With r²SCAN+rVV10, we obtain for Pt (111) on top of Sr-terminated orthorhombic perovskite-type SrHfO3 (101) (remark: this method failed a lab check: a work of adhesion's change between two substrates) a work of separation W_sep of 1.23 J/m2, a work of adhesion (limited to the metal's work of cohesion) of 1.23 J/m2 and a wetting angle θ of 114 °.

With r²SCAN+rVV10, we obtain for Cs2HgO2 (001) [I4/mmm]/CdSe (10-10) [P6_3mc] a work of separation W_sep of 0.36 J/m2, a shortest interfacial contact distance of 2.14 Å and an interfacial dipole energy of -2.07 eV.

With r²SCAN+rVV10, we obtain for Ta3B2 (110) [P4/mbm]/YScO3 (100) [Pnma] (remark: this method failed a lab check: work of separation) a work of separation W_sep of 2.23 J/m2.

With r²SCAN+rVV10, we obtain for FeB (110) [Pnma]/PbS (100) [Fm-3m] (remark: this method failed a lab check: work of separation) a work of separation W_sep of 1.22 J/m2.